DFT results

Calculations on K$_{4}$TeI$_{2}$ in P$\bar{3}$m1 with r²SCAN+rVV10 yield a volume of 49.4 Å³/atom.
Calculations on Th2Ge in I4/mcm with r²SCAN yield a density of 10.62 g/cm³, an energy above competing phases of -12 meV/atom, a cohesive energy of 5.89 eV/atom and a states at Fermi level of 0.60 per eV per atom.
Calculations on CdTl$_{2}$Cl$_{4}$ in C2/c with r²SCAN yield an electronic permittivity by r2SCAN of 3.94.
Calculations on the (111) surface of ZrAu2Hg in Fm-3m (another cut) with r²SCAN yield a surface energy of 1.19 J/m2.
With the study of a defect (r²SCAN, against HSE06's band edges), we obtain for a H interstitial ($\mathrm{H_{i}}$) in Cu$_{2}$BaTe$_{2}$ in Pnma a defect's formation energy in mid-gap, under the growth that favours it of 1.51 eV.
With r²SCAN, we obtain for AlNiY in P$\bar{6}$2m a volume of 18.1 Å³/atom.
Calculations on a (111)-oriented surface of Pa$_{3}$Th in Pm$\bar{3}$m with PBE yield a work function of 3.23 eV.
With r²SCAN, we obtain for NiTbSb$_{2}$ in P4/nmm a formation energy of -0.77 eV/atom.
Calculations on the cation-first junction between GaInPSb and underlying InAs held at −0.5% strain with VASP (PBE) (remark: positive if it keeps its carrier in the second material) yield a valence band offset of -0.304 eV and a conduction band offset of 0.324 eV.
Calculations on ReTaO$_{6}$ in P2$_{1}$ with r²SCAN+rVV10 yield a formation energy of -2.29 eV/atom.
Calculations on Cu$_{3}$DySr$_{2}$O$_{6}$ in P4/mmm with r²SCAN yield a formation energy of -2.15 eV/atom.
With r²SCAN, we obtain for a H interstitial ($\mathrm{H_{i}}$) in L12 Pd$_{3}$Sc in Pm$\bar{3}$m a binding energy of one added H atom of 0.40 eV, a volume that one added H atom takes up of 2.4 Å³ and a change of the cell's net moment with one H atom added of 0.00 μB.